First-principles data

With r2SCAN on r2SCAN+rVV10 geometries, we obtain for a C atom (bonded to 3 H and Si; one of 3 alike) of intact adsorbed SiMe3(NMe2) on clean (10-10)-oriented AlN surface (1.08 nm⁻² coverage) (remark: at best metastable, as a reacted form is lower) a ground-state partial charge on C from Bader analysis of -0.87 e, a Bader charge on C in the core-hole state, including the charge of the hole of -1.41 e, an increase in the adsorbate's Bader electron population with the core hole (an overestimate of the charge transfer) of 0.12 and a highest minus lowest initial-state C 1s core-level shift (CLS) among like atoms of 0.33 eV.

Calculations on W_i in diamond cubic silicon (Fd-3m) (charge +1, spin 1/2, about C3v symmetry, nucleus: W with 10 Si at 2.43 to 2.79 Å, part of the defect and with the most spin) with hybrid DFT (HSE06) (remark: sensitive to the k-mesh) yield a Voronoi spin population of the atom of 0.398 electrons, a l = 0 projected spin population in the atom's PAW sphere of 0.025 electrons, a local p-channel spin population (PAW-sphere projection) of 0.001 electrons and a d-orbital spin population in the atom's PAW sphere of 0.325 electrons.

With HSE06 on r2SCAN geometries, we obtain for O_Si at the (110) APB in silicon carbide (F-43m) (after a lateral shift from the ideal structure, charge state 0) (remark: not checked against measurements) a segregation energy at the site closest to the fault plane (negative = bound) of -4.221 eV.

With transition-state theory on r2SCAN+rVV10, we obtain for tricarbonyl(trimethylenemethane)ruthenium adsorbed on a full inhibitor layer of 1,2,4-triazole (bound by triazole + NH2* → C2H2N3* + NH3; 3.4 per nm²) on amorphous Si3N4, surface groups: 4.3 NH2/nm² + 4.3 NH/nm² (lateral cell area: 1.16 nm²) (remark: not checked against measurements; one patch of a glass that a learned potential made; the slab has a lower form; with estimated vibrations) a log10 of the desorption prefactor of the molecularly adsorbed species in s⁻¹ at 250 °C of 17.6.

Calculations on near-interfacial V_O in an amorphous Al2O3/SiO2 bilayer, both layers amorphous (1.2 Å into the amorphous Al2O3 from interface 1, total charge 0, reaction: the O vacancy + H2 → 2 H on its cations) with RPBE (remark: one path at one site in one model; not checked against measurements) yield a forward barrier height of 0.47 eV, an E_a,rev of 2.66 eV and a ΔE_rxn of -2.19 eV.

Calculations on the reaction CH3C(CH)O* + O* → CH3C(C)O* + OH* on the Rh(111) surface with harmonic transition-state theory on optB88-vdW//rev-vdW-DF2 (remark: the same calculation in rev-vdW-DF2 missed its lab check on barriers) yield a log10 of the site-normalized forward rate constant in s⁻¹ at unit coverages, 200 °C of -2.2, a log10 of the site-normalized forward rate constant in s⁻¹ at unit coverages, 300 °C of 0.5, a log10 of the site-normalized forward rate constant in s⁻¹ at unit coverages, 400 °C of 2.4 and a log10 of the reverse rate constant in s⁻¹ at 300 °C, per site at unit coverages of 3.3.

With r2SCAN+rVV10, we obtain for (cyclopentadienyl)tris(dimethylamido)hafnium adsorbed on a full inhibitor layer of butyltrihydroxysilane (bound by Si(nBu)(OH)3 + H* → SiC4H11O2* + H2O; 2.8 per nm²), less one molecule per cell, on amorphous SiO2 with 4.1 OH per nm² (1.45 nm² cell) (remark: not checked against measurements; a better pose may have been missed; one patch of a glass that a learned potential made; the slab has a lower form) a ΔE_ads for the molecularly adsorbed state (negative = stable) of -0.82 eV.

With rev-vdW-DF2//r2SCAN+rVV10, we obtain for the reaction [C4H9S]* + Mo(CO)6 → [C4H9S]Mo(CO)5* + CO at a full inhibitor layer of butanethiol (bound by BuSH → C4H9S* + ½ H2; 5.9 per nm²) on clean (110) surface of molybdenum (lateral cell area: 1.54 nm²) (remark: not checked against measurements; a structure isn't fully relaxed; from a constrained structure, not a true saddle) an apparent activation energy relative to the separated reactants of 4.95 eV and an E_a from the adsorbed state of 5.26 eV.